formula & symmetry & functional & energy of formation [eV/atom] \\
\hline
NaSrMnH6 (sodium strontium manganese hydride) & No. 216 & DFT (r2SCAN) & -0.3 \\
SrLaMg2 & P4/mmm & DFT (r2SCAN) & -0.1 \\
CaBi15Ti12O48 (calcium bismuth titanium oxide) & No. 1 & DFT (r2SCAN) & -2.3 \\
Ca2PdSi (calcium palladium silicide) & No. 11 & DFT (r2SCAN) & -0.7 \\
RuCuZn2 intermetallic & No. 123 & DFT (r2SCAN) & -0.1 \\
AuAlS2 & C2/c & r²SCAN+rVV10 & -0.7 \\
NaCuRhCl6 (sodium copper rhodium chloride) & No. 15 & r²SCAN+U & -1.1 \\
BaSrIn2Sn2 & P63/mmc & DFT (r2SCAN) & -0.7 \\